Simulation summary

La2Zr2O7 in Fd-3m
functional: r2SCANh
calculated energy band gap: 5.45 eV

Cr1 Mn5 O8 in C2/m, No. 12
functional: DFT (r2SCAN)
calculated energy band gap: 0.80 eV

Fe3Se4S2 in Pm
functional: hybrid DFT (HSE06)
calculated energy band gap: 1.53 eV

Ba2Sc2O5 in Pbam
functional: PBE0
calculated energy band gap: 4.90 eV

O3 Sn2 in R-3, No. 148
functional: hybrid DFT (HSE06)
calculated energy band gap: 3.48 eV

Nd2 Pb1 Se8 Si2 in Cc, No. 9
functional: hybrid DFT (HSE06)
remark: 4f levels left out
calculated energy band gap: 2.43 eV

Er1 K1 Te2 in R-3m, No. 166
functional: hybrid DFT (HSE06)
remark: 4f levels left out
calculated energy band gap: 1.95 eV

Cr3 Dy1 Mg2 S8 in R-3m, No. 166
functional: hybrid DFT (HSE06)
remark: 4f levels left out
calculated energy band gap: 2.51 eV